First-principles data

| compound | case | theory | remark | result |
|---|---|---|---|---|
| N replacing O, with added H, close to the interface of the a-SiO₂/a-InGaZnO₄ heterostructure, model no. 2 | 6.4 Å into the a-InGaZnO₄ from interface 1 | HSE06 | one site in one model; a metastable level; the glass itself may hold the carrier; the defect moves or rebonds away from this site; an unsure charge correction; its depth differs with its charge; this method missed its lab check | E(+4/+2) − EV, with EV of amorphous InGaZnO₄ 2.12 eV |
| N on O's site near the interface of amorphous Al2O3 on amorphous InGaZnO4 | 6.6 Å into the amorphous InGaZnO4 from interface 2 | r2SCAN | one site in one model; a metastable level in HSE06; the glass itself may hold the carrier; includes a wider rearrangement of the stack; the same calculation in HSE06 missed its lab check | E(0/-1) − EV, with EV of amorphous InGaZnO₄ 0.35 eV |
| near-interfacial V_O defect with one S atom added, a-HfO₂ on a-InGaZnO₄ | 0.8 Å into the a-InGaZnO₄ from interface 1 | HSE06 | one site in one model; a metastable level; the passivant doesn't stay bonded at the defect; includes a wider rearrangement of the stack; an unsure charge correction; this method missed its lab check | E(+5/+4) − EV, with EV of amorphous InGaZnO₄ 1.54 eV |